First-principles data

Within HSE06, interstitial oxygen diffusion in 4H-SiC (path: the lowest for long-range travel within one plane, charge 0) (remark: a rival form or path lies close; not checked against measurements) is found to have a lowest principal value of the elastic dipole difference, saddle point minus orientation-averaged ground state (positive = expansive) of -24.4 eV, a middle eigenvalue of ΔP = P_saddle − ⟨P_ground state⟩, with ⟨ ⟩ the average over orientations (positive for lattice expansion) of 11.0 eV and a largest principal value of the saddle-point elastic dipole tensor relative to the orientationally averaged ground-state dipole tensor (positive for lattice expansion) of 15.0 eV.
Within HSE06, migration of the Cl_S–Vac_S pair in zinc-blende ZnS (path: the lowest for long-range travel, charge +1) (remark: a rival form or path lies close; not checked against measurements) is found to have a lowest principal value of the elastic dipole difference, saddle point minus orientation-averaged ground state (positive = expansive) of 8.3 eV, a middle eigenvalue of ΔP = P_saddle − ⟨P_ground state⟩, with ⟨ ⟩ the average over orientations (positive for lattice expansion) of 13.0 eV and a largest principal value of the saddle-point elastic dipole tensor relative to the orientationally averaged ground-state dipole tensor (positive for lattice expansion) of 21.1 eV.
Al migration by the interstitial mechanism in zinc-blende GaP in F-43m (path: the lowest for long-range travel, charge +3) was studied in HSE06 (remark: not checked against measurements), where its lowest principal value of the elastic dipole difference, saddle point minus orientation-averaged ground state (positive = expansive) equals -1.6 eV, its middle eigenvalue of ΔP = P_saddle − ⟨P_ground state⟩, with ⟨ ⟩ the average over orientations (positive for lattice expansion) equals 0.8 eV and its largest principal value of the saddle-point elastic dipole tensor relative to the orientationally averaged ground-state dipole tensor (positive for lattice expansion) equals 0.8 eV.
Within r2SCAN, interstitial hydrogen diffusion in zinc-blende GaAs in F4̄3m (path: the lowest for long-range travel, charge +1) (remark: this method missed its lab check) is found to have a lowest principal value of the elastic dipole difference, saddle point minus orientation-averaged ground state (positive = expansive) of -5.6 eV, a middle eigenvalue of ΔP = P_saddle − ⟨P_ground state⟩, with ⟨ ⟩ the average over orientations (positive for lattice expansion) of -1.5 eV and a largest principal value of the saddle-point elastic dipole tensor relative to the orientationally averaged ground-state dipole tensor (positive for lattice expansion) of -1.4 eV.
Within PBEsol, B migration by the interstitial mechanism in diamond cubic Si in Fd-3m (path: the lowest for long-range travel, charge +1) (remark: a rival form or path lies close; the same calculation in r2SCAN missed its lab check) is found to have a lowest principal value of the elastic dipole difference, saddle point minus orientation-averaged ground state (positive = expansive) of 8.5 eV, a middle eigenvalue of ΔP = P_saddle − ⟨P_ground state⟩, with ⟨ ⟩ the average over orientations (positive for lattice expansion) of 8.5 eV and a largest principal value of the saddle-point elastic dipole tensor relative to the orientationally averaged ground-state dipole tensor (positive for lattice expansion) of 17.5 eV.
Within HSE06, Ca migration by the interstitial mechanism in HfZrO4 in Pc (an ordered alloy, path: the lowest for long-range travel along one line, charge +2) (remark: depends on the cell's size; a rival form or path lies close; not checked against measurements) is found to have a lowest principal value of the elastic dipole difference, saddle point minus orientation-averaged ground state (positive = expansive) of -3.6 eV, a middle eigenvalue of ΔP = P_saddle − ⟨P_ground state⟩, with ⟨ ⟩ the average over orientations (positive for lattice expansion) of -1.3 eV and a largest principal value of the saddle-point elastic dipole tensor relative to the orientationally averaged ground-state dipole tensor (positive for lattice expansion) of 14.8 eV.
Within r2SCAN, interstitial helium diffusion in fcc Ir in Fm3̄m (path: the lowest for long-range travel) (remark: the same calculation in PBEsol missed its lab check) is found to have a lowest principal value of the elastic dipole difference, saddle point minus orientation-averaged ground state (positive = expansive) of -9.1 eV, a middle eigenvalue of ΔP = P_saddle − ⟨P_ground state⟩, with ⟨ ⟩ the average over orientations (positive for lattice expansion) of -0.1 eV and a largest principal value of the saddle-point elastic dipole tensor relative to the orientationally averaged ground-state dipole tensor (positive for lattice expansion) of 13.9 eV.
Migration of the Pd_Al–Vac_Al pair in face-centered cubic Al (path: the lowest for long-range travel) was studied in r2SCAN (remark: a rival form or path lies close; the same calculation in PBEsol missed its lab check), where its lowest principal value of the elastic dipole difference, saddle point minus orientation-averaged ground state (positive = expansive) equals -1.2 eV, its middle eigenvalue of ΔP = P_saddle − ⟨P_ground state⟩, with ⟨ ⟩ the average over orientations (positive for lattice expansion) equals 3.6 eV and its largest principal value of the saddle-point elastic dipole tensor relative to the orientationally averaged ground-state dipole tensor (positive for lattice expansion) equals 5.8 eV.
Within HSE06, W migration by the interstitial mechanism in C in Fd-3m (path: the lowest for long-range travel, charge 0) (remark: a rival form or path lies close; the same calculation in r2SCAN missed its lab check) is found to have a lowest principal value of the elastic dipole difference, saddle point minus orientation-averaged ground state (positive = expansive) of -30.9 eV, a middle eigenvalue of ΔP = P_saddle − ⟨P_ground state⟩, with ⟨ ⟩ the average over orientations (positive for lattice expansion) of 27.7 eV and a largest principal value of the saddle-point elastic dipole tensor relative to the orientationally averaged ground-state dipole tensor (positive for lattice expansion) of 30.4 eV.
In migration by the vacancy mechanism in C54 TiSi2 in Fddd (path: the lowest for long-range travel along one line, on Ti's site, paired with a vacancy of Ti) was studied in r2SCAN (remark: a rival form or path lies close; not checked against measurements), where its lowest principal value of the elastic dipole difference, saddle point minus orientation-averaged ground state (positive = expansive) equals 0.4 eV, its middle eigenvalue of ΔP = P_saddle − ⟨P_ground state⟩, with ⟨ ⟩ the average over orientations (positive for lattice expansion) equals 9.3 eV and its largest principal value of the saddle-point elastic dipole tensor relative to the orientationally averaged ground-state dipole tensor (positive for lattice expansion) equals 16.4 eV.
Interstitial manganese diffusion in polar orthorhombic HfO₂ in Pca2₁ (path: the lowest for long-range travel along one line, charge 0) was studied in r2SCAN (remark: a change of spin could lower the barrier; a rival form or path lies close; the supercell may bias an open shell's anisotropy; not checked against measurements), where its lowest principal value of the elastic dipole difference, saddle point minus orientation-averaged ground state (positive = expansive) equals -2.8 eV, its middle eigenvalue of ΔP = P_saddle − ⟨P_ground state⟩, with ⟨ ⟩ the average over orientations (positive for lattice expansion) equals 6.3 eV and its largest principal value of the saddle-point elastic dipole tensor relative to the orientationally averaged ground-state dipole tensor (positive for lattice expansion) equals 17.3 eV.
Within PBEsol, vacancy-mediated platinum self-diffusion in face-centered cubic Pt (path: a nearest-neighbour hop) (remark: this method missed its lab check) is found to have a lowest principal value of the elastic dipole difference, saddle point minus orientation-averaged ground state (positive = expansive) of 0.1 eV, a middle eigenvalue of ΔP = P_saddle − ⟨P_ground state⟩, with ⟨ ⟩ the average over orientations (positive for lattice expansion) of 2.3 eV and a largest principal value of the saddle-point elastic dipole tensor relative to the orientationally averaged ground-state dipole tensor (positive for lattice expansion) of 11.4 eV.
Interstitial hafnium diffusion in diamond-cubic Ge (path: the lowest for long-range travel, charge +2) was studied in r2SCAN (remark: this method missed its lab check), where its lowest principal value of the elastic dipole difference, saddle point minus orientation-averaged ground state (positive = expansive) equals 4.5 eV, its middle eigenvalue of ΔP = P_saddle − ⟨P_ground state⟩, with ⟨ ⟩ the average over orientations (positive for lattice expansion) equals 6.3 eV and its largest principal value of the saddle-point elastic dipole tensor relative to the orientationally averaged ground-state dipole tensor (positive for lattice expansion) equals 6.3 eV.
Within PBEsol, interstitial zinc diffusion in MgO in Fm3̄m (path: the lowest for long-range travel, charge +2) (remark: not checked against measurements) is found to have a lowest principal value of the elastic dipole difference, saddle point minus orientation-averaged ground state (positive = expansive) of -14.7 eV, a middle eigenvalue of ΔP = P_saddle − ⟨P_ground state⟩, with ⟨ ⟩ the average over orientations (positive for lattice expansion) of 5.4 eV and a largest principal value of the saddle-point elastic dipole tensor relative to the orientationally averaged ground-state dipole tensor (positive for lattice expansion) of 11.0 eV.
Na migration by the interstitial mechanism in wurtzite GaN in P63mc (path: the lowest for long-range travel along one line, charge +1) was studied in HSE06 (remark: not checked against measurements), where its lowest principal value of the elastic dipole difference, saddle point minus orientation-averaged ground state (positive = expansive) equals -2.1 eV, its middle eigenvalue of ΔP = P_saddle − ⟨P_ground state⟩, with ⟨ ⟩ the average over orientations (positive for lattice expansion) equals 9.8 eV and its largest principal value of the saddle-point elastic dipole tensor relative to the orientationally averaged ground-state dipole tensor (positive for lattice expansion) equals 9.8 eV.
Within r2SCAN, interstitial bromine diffusion in bixbyite In₂O₃ (path: the lowest for long-range travel, charge +1) (remark: a rival form or path lies close; not checked against measurements) is found to have a lowest principal value of the elastic dipole difference, saddle point minus orientation-averaged ground state (positive = expansive) of -4.8 eV, a middle eigenvalue of ΔP = P_saddle − ⟨P_ground state⟩, with ⟨ ⟩ the average over orientations (positive for lattice expansion) of -0.9 eV and a largest principal value of the saddle-point elastic dipole tensor relative to the orientationally averaged ground-state dipole tensor (positive for lattice expansion) of 8.1 eV.